First-principles data

1. P at the Σ19(331)[1-10] STGB in fcc Cu, solute on a boundary-plane Cu site, areal density one per 1.11 nm²: r2SCAN (remark: this method missed its lab check) segregation energy from a substitutional site in bulk Cu (negative if bound) -0.36 eV